Calculated properties

With r²SCAN, we obtain for the (103) face of DyNi₅P₂ (space group Immm) a r²SCAN adsorption energy of O of -0.77 eV, a r²SCAN adsorption energy of N of -0.11 eV and a nitrogen adsorption energy minus oxygen adsorption energy with the r2SCAN meta-GGA functional of 0.664 eV.
With r²SCAN, we obtain for the (100) face of Mn₃Co₄Si (space group I4/mmm) a r²SCAN adsorption energy of O of -1.16 eV.
Calculations on the (001) face of Mn₄FeGa (space group C2/m) with r²SCAN yield a r²SCAN adsorption energy of O of -1.38 eV, a r²SCAN adsorption energy of C of 1.15 eV and a carbon adsorption energy minus oxygen adsorption energy with the r2SCAN meta-GGA functional of 2.53 eV.
Calculations on the (111) surface of FeB (space group Cmcm) with r²SCAN yield a r²SCAN adsorption energy of O of -0.74 eV, a r²SCAN adsorption energy of N of -0.47 eV and a nitrogen adsorption energy minus oxygen adsorption energy with the r2SCAN meta-GGA functional of 0.271 eV.